Computed values

aqueous-phase [Hf(H3SiO4)(OH)(H2O)5]2+, pentagonal bipyramidal, singlet, ligand bound by 1 O, protonated at O ×3; ligand, in any protonation state: silicate by B3LYP-D4/C-PCM with 12 explicit outer waters => mean coordination bond length ⟨Hf–O_lig⟩ 2.009 Å, average hafnium–hydroxide bond distance 2.005 Å, mean Hf–O(H2O) bond length 2.272 Å, number of H-bonds donated to outer-shell waters 12, number of hydrogen bonds donated to the solute by outer-shell water molecules 3